## the reaction Ru(cyclo[C(CH2CH2)CHCHCHCHCH])* → Ru* + cyclo[C(CH2CH2)CHCHCHCHCH]* on Ru(10-15)
harmonic transition-state theory on r²SCAN+rVV10//rev-vdW-DF2 results
remark: the same calculation in rev-vdW-DF2 missed its lab check on barriers; the barrier may be too low, as DFT didn't follow the whole path
lg(k_fwd/s⁻¹) at 200 °C: 2.0
lg(k_fwd/s⁻¹) at 300 °C: 3.8
lg(k_fwd/s⁻¹) at 400 °C: 5.1
log10 kb (s⁻¹ per site, unit coverages) at 300 °C: 5.7